crystal	space group	case	method	remark	result	observed
ZnGeN2	#14	(0 1 0) slab, 9.6 Å thick layer	DFT (r2SCAN)	-	VBM depth below vacuum 6.04 eV	-
Ga3AlO6	#8	neutral oxygen vacancy (VO) (site 5 of 6), 30 atoms per supercell, pure elements as reference	MACE-MPA-0+D3(BJ) (machine-learned potential)	-	E_f 4.87 eV	-
HfTiO4	#141	(1 1 0) slab, 9.5 Å thick layer	DFT-PBEsol	-	VBM depth below vacuum 7.53 eV	-
SnSiO4	P21	N substituting for O (site 1 of 4), 1 in 16	MACE-MPA-0 (machine-learned potential)	-	substitution energy 5.03 eV	-
Ga3Al2PSb4	Imm2	(100) surface, 8.5 Å film	DFT-PBE	-	electron affinity χ 4.18 eV	-
Sc3InGaN5	Cm	-	DFT (r2SCAN)	doubtful: it includes the strain energy of another functional's geometry	E_f -1.27 eV/atom	-
ZrTiO4	#31	-	DFT-PBEsol	-	atomic volume 18.8 Å3/atom	-
fcc Al	-	(0 0 1) slab, 12.1 Å thick layer	RPBE	-	surface energy γ 0.86 J m-2	Al (fcc, Fm-3m): mean surface energy = 1.1 J/m²
MoReS4	C2/m	sheet, 1 layer	rev-vdW-DF2	-	energy of cleavage 0.43 J m-2	-
rock-salt LiF	-	(1 1 0) slab, 4.3 Å thick layer	DFT (r2SCAN)	-	electron affinity χ 0.71 eV	LiF (Fm-3m): electron affinity = 1 eV (nanostructure, 15 nm nanocrystalline film on Si(001), not epitaxial, (e)
YCl3	#12	two-dimensional (2D) nanosheet, 2 ML	r2SCAN+D3(BJ)	doubtful	electron band mass 1.41 m0	-
YSc2N3	P-3m1	neutral N interstitial, 24-atom cell	DFT-PBEsol	-	max. displacement of host atoms 0.584 Å	-